{"formula": "Sn substituting for Cu at the Σ5 (310)[001] symmetric tilt grain boundary in θ-CuAl2", "case": "2.2 solute atoms/nm²", "xc": "r²SCAN", "remark": "may include another fault beside the boundary; the solute changed the boundary's structure", "min. Sn-Cu interatomic distance, d_min [Å]": 2.48, "min. Sn-Al interatomic distance, d_min [Å]": 2.79, "net Bader charge of the Sn solute atom [e]": -0.62, "expansion normal to the boundary relative to the clean boundary [Å]": 0.26}
{"formula": "elementary step SiHCl3* → SiHCl2* + Cl* on tetragonal MoSi2(112) (Si termination) with PF3 pre-adsorbed at 4.0 per nm²", "case": "simulation cell of 1.24 nm² in the surface plane", "xc": "optB88-vdW//rev-vdW-DF2", "remark": "the same calculation in rev-vdW-DF2 missed its lab check on clean surfaces' barriers; an adsorbed state may be short-lived; the layer has a lower arrangement that the search missed; the search may have missed a lower arrangement of the layer; only an estimate, as no saddle converged", "activation energy from the adsorbed reactant [eV]": 0.69}
{"formula": "BP:Be (F-43m, [Be] = 1.3×10²¹ cm⁻³, 3.12% of the B sublattice)", "case": "regularly spaced neutral dopants, constrained to the pristine r2SCAN cell, no SO coupling", "xc": "HSE06 on r²SCAN geometries", "remark": "not checked against measurements", "root-mean-square matrix element for hole scattering by dopants, multiplied by the cell volume, at wavevector transfer 0.69 Å⁻¹ and 0.43 eV from the band edge [eV Å³]": 63}
{"formula": "4H-CSi", "sg": "P63mc", "case": "F_C–Sc_Si pair, 4H polytype, charge +1, spin 1/2, on the hexagonal site of C and the quasi-cubic site of Si, about Cs symmetry, nucleus: Sc with 4 C at 2.08 to 2.94 Å and 1 F at 2.12 Å, part of the defect, 3.0 Å from the atom with the most spin", "xc": "HSE06", "remark": "not checked against measurements", "CQ(⁴⁵Sc) [MHz]": -15.8, "ηQ": 0.33}
{"formula": "gaseous Co(MeCp)(C4H6)", "case": "name: (butadiene)(methylcyclopentadienyl)cobalt", "xc": "PBE0-D3(BJ)//ωB97X-D3(BJ)", "remark": "not checked against measurements; a ground state's spin is unsure", "vertical detachment energy of the rearranged anion [eV]": 0.85}
{"formula": "gaseous GaC12H26NO3 in the saturated vapor over solid Ga2(C11H23NO3)2(Me)2 (C11H23NO3 has SMILES COCCN(CC(C)(C)[O-])CC(C)(C)[O-])", "case": "hypothetical P-1 molecular crystal with the packing of its Al counterpart, primitive cell with Z = 1", "xc": "r²SCAN+rVV10//rev-vdW-DF2", "remark": "the same calculation in rev-vdW-DF2 missed its lab check on differences between like compounds; melting and decomposition are ignored", "mole fraction at the temperature giving a vapor pressure of 1 Torr": 0.51}
{"formula": "amorphous In-Ga-Zn oxide (In:Ga:Zn = 3:2:1)", "case": "In atom (bonded to 5 O at 2.08 to 2.37 Å), defect-free, quenched sample 7", "xc": "r²SCAN with semicore states", "remark": "such values missed their lab check, which had only other elements; a learned potential made the glass", "quadrupole coupling constant C_Q of ¹¹⁵In [MHz]": 309}
{"formula": "pair of neutral Lu atoms in vacuum", "case": "energetically lowest electronic state obtained", "xc": "scalar-relativistic r²SCAN", "energy gap between the two lowest electronic configurations found at 2.6 Å [eV]": 0.19}
{"formula": "otherwise hydrogen-terminated Si(110) surface", "case": "band of the bend of SiH bonded to three Si (4 modes per cell) at the reacting site after the step SiHCl3(g) → SiHCl2* + Cl* (at two bonded surface atoms (bare Ge and bare Ge)), lateral cell size 1.3 nm²", "xc": "r²SCAN+rVV10", "remark": "the product may have lower forms", "mean harmonic wavenumber weighted by IR intensity [cm-1]": 624, "harmonic frequency with H replaced by D [cm-1]": 465}
{"formula": "atomic I coadsorbed with a pre-existing Al(CH3) adlayer (5.7 nm⁻²) on Al-terminated Al3Ti(110)", "case": "simulation cell of 1.4 nm² in the surface plane", "xc": "rev-vdW-DF2", "remark": "this method missed its lab check on clean surfaces; the layer has a lower arrangement that the search missed; the search may have missed a lower arrangement of the layer", "ΔE_ads (negative for stable adsorption) [eV]": -2.77, "change in adsorption energy relative to the clean surface (positive = weaker binding) [eV]": -0.06}
{"formula": "bare (111)-oriented iridium surface", "case": "C atom (in C5H5Mg; bonded to H, 2 C and Mg; one of 5 alike) of reacted MgCp2 (split into C5H5Mg (on Ir) and C5H5 (on Ir)), areal coverage of 0.98 per square nanometer", "xc": "r²SCAN ΔSCF on r²SCAN+rVV10 geometries", "remark": "not checked against measurements; other products may be lower; a charge-transfer final state, so the main line may lie higher", "core-level C 1s binding-energy shift (relative to C bonded to H, 2 C and Mg in gaseous MgCp2, after adding the adsorbate-free surface's work function) [eV]": -0.35, "final-state (screening) part of the C 1s shift (relative to C bonded to H, 2 C and Mg in gaseous MgCp2, after adding the adsorbate-free surface's work function) [eV]": -1.54}
{"formula": "reaction SiHOC(CH3)(CHC(CH3)(O))* → SiOC(CH3)(CHC(CH3)(O))* + H* on Sc/Si-terminated ScSi(010) (axes c < a < b)", "xc": "optB88-vdW//rev-vdW-DF2", "remark": "the same calculation in rev-vdW-DF2 missed its lab check; the barrier may be too low, as DFT didn't follow the whole path", "activation energy from the adsorbed reactant [eV]": 0.82}
{"formula": "the reaction Al(C2H5)2Cl* → Al(C2H5)Cl* + C2H5* on Al/Cu-terminated η2-CuAl(001) (axes b < c < a)", "xc": "r²SCAN+rVV10//rev-vdW-DF2", "remark": "the same calculation in rev-vdW-DF2 missed its lab check; no saddle was found on the path", "proposed-path barrier height above the adsorbed initial state [eV]": 0.27, "Ea,app along the proposed path (gas-phase reactant as reference) [eV]": -1.75}
{"formula": "monoclinic Ga2O3", "case": "Mn_Ga, charge -1, spin 5/2, on the Ga site with 6 O at a mean 2.00 Å, about Cs symmetry, nucleus: Ga with 4 O at 1.80 to 1.87 Å, 3.27 Å from the atom with the most spin, mean of 2 alike", "xc": "HSE06", "⁶⁹Ga quadrupolar coupling constant CQ [MHz]": -19.8, "ηQ": 0.61, "spin density integrated over the atom's Voronoi cell [electrons]": 0.004, "PAW-sphere s spin population of the atom [electrons]": 0.001, "net p-electron spin within the atom's projector augmented-wave sphere [electrons]": 0.002, "d contribution to the site's PAW-sphere spin magnetisation [electrons]": 0.001}
{"formula": "amorphous oxide with a metal composition of In:Ga:Zn = 2:1:1", "case": "O atom (bonded to 1 In and 3 Zn; 3.09 Å from the defect) at an O vacancy (charge +2; the missing O was bonded to 2 In, 1 Ga and 1 Zn; nearest metals In at 2.1 Å, Ga at 2.4 Å, In at 2.7 Å, Zn at 2.7 Å and In at 3.5 Å)", "xc": "HSE06 on r²SCAN geometries", "remark": "such values missed their lab check; a learned potential made the glass; the sign means little, as η is near 1", "NQCC C_Q for ¹⁷O [MHz]": 4.03}
{"formula": "clean rutile SnO2 (110) surface", "case": "ordered monolayer of the amine C10H6F17N (R-NH2 → RNH2*, R = 1H,1H,2H,2H-perfluorodecyl), molecules packed at 3.11 per nm², 2 to a cell", "xc": "optB88-vdW on rev-vdW-DF2 geometries", "remark": "not checked against measurements; sensitive to the slab's thickness", "energy change per molecule on reaction of the gas with the uncoated surface (negative if energy is released) [eV]": -2.95}
{"formula": "layered hexagonal (held flat) AlN with Zn on 16.7% of the cation sites and Si on 16.7% of the cation sites", "case": "clamped to the wurtzite phase's (0001) plane at +3% biaxial strain, one quasi-random Al32Zn8Si8N48 cell", "xc": "HSE06 on r²SCAN+rVV10 geometries", "remark": "this method missed its lab check", "calculated VBM–CBM gap (counting any defect levels) [eV]": 3.69}
{"formula": "bixbyite In2O3", "sg": "Ia-3", "case": "Au_In, charge +1, spin 1/2, on the In site with 6 O at a mean 2.18 Å, about Ci symmetry, nucleus: In with 6 O at 2.12 to 2.28 Å, 3.38 Å from the atom with the most spin, mean of 2 alike", "xc": "HSE06", "remark": "this charge is never the stable one; the isotropic part lacks core polarization", "smallest-magnitude principal component of the indium-115 hyperfine interaction [MHz]": -51.9, "intermediate-magnitude principal value of the ¹¹⁵In hyperfine tensor [MHz]": -53.4, "largest-magnitude principal value of the ¹¹⁵In hyperfine tensor [MHz]": -55.3}
{"formula": "unsupported (110) nanosheet comprising 6 cationic layers of t-ZrO2 (P42/nmc)", "case": "Miller indices referred to a 3.6 × 3.6 × 5.2 Å cell, 2 H2O adsorbed per 26 Å² surface cell on each side", "xc": "LDA on r²SCAN+rVV10 geometries", "remark": "the same calculation in r2SCAN+rVV10 missed its lab check; the bare film is only metastable", "energy of adsorption on the initially bare film, per H2O (negative when energetically favoured) [eV]": -2.295}
{"formula": "O vacancy with 2 H added, near the interface between amorphous HfO2 and the amorphous SiO2 beneath it (model 2)", "case": "0.3 Å from interface 1 on the amorphous HfO2 side", "xc": "HSE06", "remark": "one site in one model", "integrated spin density in charge state 0 [Bohr magnetons]": 0.00}
{"formula": "hexagonal La2O3", "case": "Ti_La, charge +2, spin 1/2, about Cs symmetry, nucleus: O with 4 La at 2.37 to 2.44 Å, 2.96 Å from the atom with the most spin, mean of 2 alike", "xc": "r²SCAN on HSE06 geometries", "nuclear quadrupole coupling constant of ¹⁷O [MHz]": -0.71, "spin density integrated over the atom's Voronoi cell [electrons]": 0.028}
{"formula": "gas-phase ligand-exchange reaction MoO(CH3)3Cl + Al(CH3)3 → MoO(CH3)4 + Al(CH3)2Cl", "xc": "r²SCAN-D4//ωB97X-D3(BJ)", "remark": "not checked against measurements", "enthalpy change of the reaction at 298 K [kJ/mol]": 5.6}
{"formula": "amorphous gallium-zinc oxide (2:1 Ga:Zn)", "case": "O atom (bonded to 2 Ga and 1 Zn; 3.64 Å from the defect) at an O vacancy (charge +2; the missing O was bonded to 2 Ga and 1 Zn; nearest metals Ga at 2.3 Å, Zn at 2.3 Å, Ga at 2.4 Å, Ga at 3.1 Å and Ga at 3.4 Å)", "xc": "LAK on r²SCAN geometries", "remark": "such values missed their lab check; a learned potential made the glass", "NQCC C_Q for ¹⁷O [MHz]": 5.09}
{"formula": "the reactant complex of the gas-phase abstraction NbF5 + GeH3 → NbF4 + GeH3F", "case": "doublet", "xc": "ωB97X-D3(BJ)", "r(Nb–F) of the scissile bond [Å]": 1.87, "Nb-F MBO (bond broken on reaction)": 0.94, "separation of the germanium and fluorine atoms between which the reaction forms a bond [Å]": 3.14, "MBO of the Ge–F bond that forms in the reaction": 0.00}